- tetragonal (P42/nmc) ZrO2 with Ca on 3.12% of the cation sites and compensating vacancies on 1.56% of the O sites, clamped to the polar phase's (001) plane at -3% biaxial strain, in its own lowest orientation, one quasi-random Zr31CaO63 cell: r²SCAN (remark: not checked against measurements) ⟨ε∞⟩ 5.01
- vacancy-compensated Lu-doped Hf₀.₅Zr₀.₅O₂ (monoclinic, P21/c) with 6.25% Lu on cation sites and 1.56% vacancies on O sites, σ = 0, single SQS configuration, Hf₁₅Zr₁₅Lu₂O₆₃: HSE06 (remark: not checked against measurements) ⟨ε∞⟩ 4.33
- polar orthorhombic (Pca21) HfO₂ with Pb on 9.38% of the cation sites and compensating vacancies on 4.69% of the O sites, σ = 0, single SQS configuration, Hf₂₉Pb₃O₆₁: PBEsol (remark: not checked against measurements) ⟨ε∞⟩ 5.34
- tetragonal (P42/nmc) HfO2, stress-free: LDA (remark: not checked against measurements) ⟨ε∞⟩ 5.22
- P21/c monoclinic phase of HfO₂ with Lu dopants on 3.12% of cation sites and Ta co-dopants on 3.12%, σ = 0, single SQS configuration, Hf₃₀LuTaO₆₄: LDA (remark: not checked against measurements) ⟨ε∞⟩ 5.01
- tetragonal (P42/nmc) HfO2 with La on 6.25% of the cation sites and compensating vacancies on 1.56% of the O sites, clamped to the polar phase's (001) plane at -3% biaxial strain, in its own lowest orientation, one quasi-random Hf30La2O63 cell: r²SCAN (remark: not checked against measurements; the tetragonal cell is distorted, and is tetragonal only on average) ⟨ε∞⟩ 4.73
- tetragonal HfO₂:Si (P42/nmc, Si at 6.25% of cations), epitaxially strained to the (111) plane of the polar phase at -1% biaxial strain, in its own lowest-energy orientation, single Hf₃₀Si₂O₆₄ SQS: r2SCAN+rVV10 (remark: not checked against measurements; the tetragonal cell is distorted, and is tetragonal only on average) ⟨ε∞⟩ 4.62
- P21/c monoclinic phase of HfO₂ with La dopants on 6.25% of cation sites and Ta co-dopants on 6.25%, σ = 0, single SQS configuration, Hf₂₈La₂Ta₂O₆₄: HSE06 (remark: not checked against measurements) ⟨ε∞⟩ 4.31
- polar orthorhombic (Pca21) HfO2 with Al on 12.5% of the cation sites, Ge on 6.25% of the cation sites and compensating vacancies on 3.12% of the O sites, stress-free, one quasi-random Hf26Al4Ge2O62 cell: HSE06 (remark: not checked against measurements; the polar phase is strongly distorted) ⟨ε∞⟩ 4.20
- yttrium–germanium co-doped tetragonal Hf₀.₅Zr₀.₅O₂ (P42/nmc), on 12.5% and 6.25% of cation sites respectively, with 3.12% of O sites vacant as compensation, σ = 0, single SQS configuration, Hf₁₃Zr₁₃Y₄Ge₂O₆₂: r2SCAN+rVV10 (remark: not checked against measurements; the tetragonal cell is distorted, and is tetragonal only on average) ⟨ε∞⟩ 4.74
- tetragonal (P42/nmc) HfO2 with Sc on 6.25% of the cation sites and Nb on 6.25% of the cation sites, stress-free, one quasi-random Hf28Sc2Nb2O64 cell: LDA (remark: not checked against measurements; the tetragonal cell is distorted, and is tetragonal only on average; the cell is held, and may deform if free) ⟨ε∞⟩ 5.29
- vacancy-compensated Gd-doped ZrO₂ (monoclinic, P21/c) with 12.5% Gd on cation sites and 3.12% vacancies on O sites, σ = 0, single SQS configuration, Zr₂₈Gd₄O₆₂: PBEsol (remark: not checked against measurements) ⟨ε∞⟩ 5.14